Crystal; Symmetry; Method; Volume [Å³ per atom]
NbCaSe2; P-1; r2SCAN+rVV10; 21.1
ScPt2CsTe6; P-31m; r2SCAN+rVV10; 36.9